First-principles data

the gas-phase dissociative electron attachment e⁻ + TiCpBr → TiBr⁻ + Cp; ωB97M-V//ωB97X-D3(BJ) (remark: not checked against measurements); thermodynamic energy threshold E$_{thr}$ at 0 K: 3.40 eV